Calculated properties

hybrid DFT (HSE06) gives interstitial H near the strained-Si0.5Ge0.5/Si(001) interface (pseudomorphic) (1.4 Å into the Si0.5Ge0.5 from interface 1, bonded to 1 Ge + 1 Si at charge +1, bonded to 1 Si at charge -1) (remark: one site in one model; one charge is only metastable; this method missed its lab check; includes rebonding) a mass-weighted displacement ΔQ between the charge states (0/-1) of 7.0 amu^½ Å. hybrid DFT (HSE06) gives a Ti_i center in 4H-silicon carbide (net spin 3 μB at charge +1 and 2 μB at charge 0) (remark: the spin is unsure) a mass-weighted displacement ΔQ between the charge states (+1/0) of 0.75 amu^½ Å and a largest displacement of an atom between the charge states (+1/0) of 0.06 Å. DFT (r2SCAN) predicts that a N_O center in monoclinic hafnia (on the O site with 3 Hf neighbours at a mean 2.08 Å, net spin 0 μB at charge +1 and 1 μB at charge 0) (remark: one charge is never the lowest (negative U)) has a mass-weighted displacement ΔQ between the charge states (+1/0) of 6.06 amu^½ Å and a largest displacement of an atom between the charge states (+1/0) of 0.84 Å. HISS predicts that P on O's site in alpha-quartz SiO2 (space group P3221) (net spin 2 μB at charge +1 and 1 μB at charge 0) (remark: the spin is unsure) has a mass-weighted displacement ΔQ between the charge states (+1/0) of 2.92 amu^½ Å and a largest displacement of an atom between the charge states (+1/0) of 0.25 Å. HISS predicts that a N_Si center in beta-silicon nitride (net spin 1 μB at charge 0 and 0 μB at charge -1, in a metastable form at charge -1) has a mass-weighted displacement ΔQ between the charge states (0/-1) of 1.10 amu^½ Å and a largest displacement of an atom between the charge states (0/-1) of 0.18 Å. HISS predicts that a S_O center in monoclinic InGaZnO4 (IGZO) (space group #10) (with its cations ordered, on the O site with 2 Ga + 2 Zn neighbours at a mean 2.03 Å, net spin 0 μB at charge +2 and 1 μB at charge +1, in a metastable form at charge +2) (remark: one charge is never the lowest (negative U)) has a mass-weighted displacement ΔQ between the charge states (+2/+1) of 8.44 amu^½ Å and a largest displacement of an atom between the charge states (+2/+1) of 0.74 Å. DD-r²SCAN gives Pt on Si's site next to interstitial H in diamond cubic Si (space group Fd-3m) (net spin 0 μB at charge +1 and 1 μB at charge 0) a mass-weighted displacement ΔQ between the charge states (+1/0) of 3.27 amu^½ Å and a largest displacement of an atom between the charge states (+1/0) of 0.54 Å. HISS gives In on Ga's site next to a vacancy of N in wurtzite GaN (space group P63mc) (net spin 0 μB at charge +1 and 1 μB at charge 0) a mass-weighted displacement ΔQ between the charge states (+1/0) of 2.65 amu^½ Å and a largest displacement of an atom between the charge states (+1/0) of 0.15 Å.